Simulation summary

According to r²SCAN+rVV10, the reaction Si-O + H2O → Si-OH + H-O of one molecule with one Si-O bond in amorphous Si4O5N2 (at one 1.67 Å bond picked for a low product, with the attacked Si bonded to 3 O and 1 N, and the leaving O to 2 Si at an angle of 91° to the bond, with the molecule beside it, before it reacts) (remark: a learned potential made the glass) has a Si–O distance for the scissile bond (attacked to departing atom) of 1.68 Å, a Si–O distance (attacked atom to the molecule's O) of 3.92 Å, an O(molecule)–H(transferred) distance of 0.97 Å and a leaving O–transferred H separation of 5.21 Å. At the r²SCAN on r²SCAN+rVV10 geometries level, a freestanding Hf0.5Zr0.5O2 membrane with (111) faces and 5 cation layers, derived from the polar oIII polymorph (Pca2_1) (polar axis along c, alternating Hf and Zr planes, 4 H2O adsorbed per 45 Å² surface cell on each side) (remark: the same calculation in r2SCAN+rVV10 missed its lab check; includes the effect of the field from its faces' net charge) shows an adsorption energy per H2O relative to the bare film (negative if favorable) of -1.157 eV. At the r²SCAN+rVV10 level, the reaction Si-Si + HCl → Si-Cl + H-Si of one molecule with one Si-Si bond in amorphous hydrogenated silicon carbide (a-SiC:H) containing 42 at.% hydrogen (Si40C44H60 model) (at one 2.39 Å bond picked as typical, with the attacked Si bonded to 1 H, 2 C and 1 Si, and the leaving Si to 2 C and 2 Si at angles of 95°, 115° and 130° to the bond, with the molecule beside it, before it reacts) (remark: the glass is a bond-switching model) shows a Si···Si separation between the attacked centre and the departing atom of 2.38 Å, a Si–Cl distance (attacked atom to the molecule's Cl) of 4.58 Å, a Cl(molecule)–H(transferred) distance of 1.29 Å and a leaving Si–transferred H separation of 5.43 Å. At the r2SCAN meta-GGA level, O_i in a-InGaZnO4 (at a site where it rests at charge 0 as a peroxide ion, with O bonded to Ga at 1.98 Å, Zn at 2.23 Å, In at 2.25 Å, and O bonded to Ga at 1.97 Å, Zn at 2.43 Å) (remark: a learned potential made the glass; not checked against measurements, and a related check on crystals missed; a single hole may be bound too weakly; one site in one model) shows a (0/−1) CTL below the CBM of 1.32 eV, a (−1/−2) CTL below the CBM of 0.99 eV, a (0/−1) CTL above the VBM of 0.04 eV and a (−1/−2) CTL above the VBM of 0.37 eV. According to HSE06 hybrid DFT, interstitial K in GeSi3 (P-4m2) (an ordered alloy) (remark: a lower state may be missing; this method missed its lab check) has a highest stable charge state of 1 e and a lowest stable net charge of 0.00 e. According to HSE06 + Boltzmann transport with a constant mean free path, ScRu3C (Pm-3m, No. 221) (DFT-r2SCAN optimised crystal structure) (remark: not checked against measurements) has an orbital magnetoresistance with the field perpendicular to the current (three-axis average, field × mean free path = 100 T nm) of 0.41 %, an orbital magnetoresistance with the field perpendicular to the current (three-axis average, field × mean free path = 1000 T nm) of 23 %, a longitudinal Lorentz-force magnetoresistance Δρ/ρ0 (three-axis mean, B × mean free path = 100 T nm) of 0.040 % and a longitudinal Lorentz-force magnetoresistance Δρ/ρ0 (three-axis mean, B × mean free path = 1000 T nm) of 0.83 %. At the r²SCAN+rVV10 level, the etch step (*Si)2(*SiH)GeF + HF(g) → (*Si)2GeF2 + *SiH2 (HF breaking the Ge-Si dimer bond; Ge in place of the reacting Si atom) on (2×1) Si(100) with H on every dimer atom, one each (1.18 nm^2 surface supercell) shows a difference in zero-point energy between the transition state and the adsorbed state (TS minus adsorbed) of -0.11 eV, a ZPVE correction to the saddle-point energy relative to isolated reactants of -0.03 eV, a ZPE contribution to the adsorption energy of the unreacted adsorbed state of 0.08 eV and a change in zero-point energy from the separated reactants to the product of 0.02 eV. According to scalar-relativistic r²SCAN, a single gas-phase pair of neutral Cd and Ir atoms (lowest electronic state found, relative to the separated-atom limit) (remark: not checked against measurements; lacks spin-orbit coupling, which matters here) has an interaction energy at a separation of 1.1 Å of 180.8 eV, an interaction energy at a separation of 1.2 Å of 117.0 eV, an interaction energy at a separation of 1.3 Å of 75.90 eV, an interaction energy at a separation of 1.4 Å of 49.23 eV, an interaction energy at a separation of 1.5 Å of 31.90 eV and an interaction energy at a separation of 1.6 Å of 20.57 eV. According to rev-vdW-DF2//r²SCAN+rVV10, the reaction [C2H5O]* + Mo(CO)6 → [C2H5O]Mo(CO)5* + CO at a full inhibitor layer of ethanol (bound by EtOH → C2H5O* + ½ H2; 5.9 per nm²) on clean Mo(110) (simulation cell cross-section 1.54 nm²) (remark: not checked against measurements) has a reaction energy from the separated reactants to the adsorbed products of -0.54 eV. According to DFT (PBEsol), a single Pt adatom on a monolayer of Pt adopting the in-plane lattice of Ru(0001) (remark: the same calculation in r2SCAN+rVV10 missed its lab check on metal adatoms; the added element's arrangement is assumed) has an adatom adsorption energy E_ads (gas-phase atom as zero, negative if bound) of -4.435 eV. According to HSE06-D3(BJ)//r²SCAN+rVV10, a neutral In atom on Si's site in clean Si(001)-2×1, with its top layer of Sb (2.36 nm² cell) (remark: r2SCAN+rVV10 missed its lab check) has a segregation energy from the ninth to the fourth atomic layer (under a dimer row), negative if favourable of 0.12 eV and an energy change on moving the atom from the ninth to the sixth layer of -0.05 eV. According to DFT (PBEsol), C on N's site in a stack of monoclinic ZrO2(010) between TiN(001) electrodes with 5.5 more O per nm² (in the electrode's outer plane at interface 1, at a site bonded to 5 Ti, 9.2×10¹³ per cm²) (remark: one site in one model; only its sign was checked against measurements) has a change in electron barrier height, ΔΦB,n (positive = higher EWF) of 0.05 eV. According to transition-state theory on r²SCAN+rVV10, the reaction N-H* + SiH3(NSi2H6) → N-SiH2(NSi2H6)* + H2 on amorphous Si3N4 with 4.3 NH2 and 4.3 NH per nm² (1.16 nm² cell, gas at 10 Pa) (remark: this method missed its lab check on sticking probabilities; a lower path may exist; an unconfirmed saddle; its edge-sharing tetrahedra may be unusually reactive; one patch of a glass that a learned potential made; the slab has a lower form; with estimated vibrations) has a log10 of the net rate per site in s⁻¹ at 150 °C, ignoring competing reactions of -4.6, a log10 of the net rate per site in s⁻¹ at 250 °C, ignoring competing reactions of -4.0, a log10 of the net rate per site in s⁻¹ at 350 °C, ignoring competing reactions of -3.5 and a log10 of the net rate per site in s⁻¹ at 450 °C, ignoring competing reactions of -3.2. At the LAK with a full core hole on r²SCAN geometries level, an O atom (neighbours Ga at 1.86 Å (which has 4 O), Ga at 2.06 Å (4 O), In at 2.18 Å (6 O), In at 2.33 Å (6 O); 2.35 Å from the defect) at an O vacancy (charge 0; the missing O was bonded to 1 In and 2 Ga; nearest metals Ga at 1.6 Å, In at 1.7 Å, Ga at 2.4 Å, Zn at 2.6 Å and In at 3.4 Å) in amorphous In-Ga-Zn-O (In:Ga:Zn = 3:1:1) (broadened by 1 eV, energy scale aligned to the experimental peak of ZnO) (remark: such values missed their lab check; a learned potential made the glass) shows an E_onset (O K-edge, σ = 0.25 Mb) of 532.51 eV, an O K-edge XAS centroid (528–548 eV) of 538.22 eV, an O K-edge NEXAFS peak position (1st of 2) of 534.4 eV and an energy of the 2nd of 2 maxima in the oxygen K-edge X-ray absorption spectrum of 539.1 eV. At the r²SCAN-D4//ωB97X-D3(BJ) level, gaseous Hf(NMe2)4 (name: tetrakis(dimethylamido)hafnium (TDMAH)) (remark: not checked against measurements; the ion is at best metastable) shows an EA_adiab of -0.55 eV and a vertical photodetachment energy of the anion of 0.54 eV. At the CCSD(T)//PBE0-D3(BJ) level, the gas-phase reaction GaBr3(C2H4) → GaBr3 + C2H4 (remark: a ligand is only loosely held) shows a bond dissociation enthalpy at 298 K of 36.1 kJ/mol. At the scalar-relativistic MP2 level, an isolated pair of neutral N and Pb atoms (lowest electronic state found, relative to the separate atoms) (remark: not checked against measurements; lacks spin-orbit coupling, which matters here) shows an interaction energy at a separation of 0.8 Å of 183.3 eV, an interaction energy at a separation of 0.9 Å of 113.6 eV, an interaction energy at a separation of 1 Å of 70.54 eV, an interaction energy at a separation of 1.1 Å of 43.23 eV, an interaction energy at a separation of 1.2 Å of 25.64 eV and an interaction energy at a separation of 1.3 Å of 14.36 eV. According to a collision-limit estimate on CCSD(T)//PBE0-D3(BJ), the gas-phase reaction Al(vinyl)Cl2 → AlCl2 + vinyl (remark: not checked against measurements) has a common logarithm of an upper bound on the high-pressure-limit rate constant in s⁻¹ at 200 °C of -23.4, a common logarithm of an upper bound on the high-pressure-limit rate constant in s⁻¹ at 300 °C of -16.1 and a common logarithm of an upper bound on the high-pressure-limit rate constant in s⁻¹ at 400 °C of -10.9. At the RPBE//rev-vdW-DF2 level, CH3CH2CH2CH adsorbed on Si-terminated Mo3Si(110) (remark: the same calculation in rev-vdW-DF2 missed its lab check) shows a formation energy w.r.t. CH4(g) + H2(g) of 3.80 eV. At the optB88-vdW//rev-vdW-DF2 level, adsorbed MoO(HCl)(NH2)Cl on β-phase Mo2N(001) with a mixed Mo–N termination (remark: the same calculation in rev-vdW-DF2 missed its lab check; some starts fell apart, so it may be short-lived) shows a formation energy referenced to solid Mo and gas-phase HCl, NH3, H2O and H2 of -4.04 eV. According to HSE06 on r²SCAN geometries, an In atom (bonded to 5 O; 3.15 Å from the defect) at interstitial H (charge -1; as a hydroxyl; nearest metals Ga at 2.6 Å, In at 2.6 Å, In at 2.6 Å, In at 2.7 Å and In at 3.2 Å) in amorphous In-Ga-O with In:Ga = 1:1 (remark: such values missed their lab check, which had only other elements; a learned potential made the glass; it may ionize in a larger cell; metals trap two of the electrons, and in HSE06 such forms are almost never as stable as charge +1) has a QCC C_Q for In-115 of 337 MHz. According to r²SCAN with spin–orbit coupling, Pd5CdSe (P4/mmm, No. 123) (DFT-r2SCAN optimised crystal structure) has a G/A (ballistic) across (001) of 0.287 ×10¹⁵ S/m², a G/A (ballistic) across (100) of 0.288 ×10¹⁵ S/m², a G/A (ballistic) across (110) of 0.292 ×10¹⁵ S/m², a G/A (ballistic) across (101) of 0.306 ×10¹⁵ S/m² and a G/A (ballistic) across (111) of 0.297 ×10¹⁵ S/m². According to rev-vdW-DF2, the band of the antisymmetric Si-Cl stretch of Cl bonded to Si (one mode per cell) at the reacting site after the step SiH2Cl2(g) → SiHCl2* + H* (at the two atoms of one dimer (bare Si and bare Si)) on clean Si0.5Ge0.5(001)-2×1 (supercell cross-section 2.5 nm²) (remark: the product may have lower forms) has a harmonic vibrational frequency of 533 1/cm. At the harmonic transition-state theory on rev-vdW-DF2 level, cyclo[CH2CH2CH2CH2CH2]* → cyclo[CH2CH2CH2CH2CH]* + H* on Al/Co-terminated CoAl(110) (remark: this method missed its lab check on barriers) shows a lg(k_fwd/s⁻¹) at 200 °C of 7.0, a lg(k_fwd/s⁻¹) at 300 °C of 8.0, a lg(k_fwd/s⁻¹) at 400 °C of 8.8, a log10 of the reverse rate constant in s⁻¹ at 300 °C, per site at unit coverages of 6.7 and a log10 γ at 300 °C, γ = reaction probability per gas-surface collision of -3.7.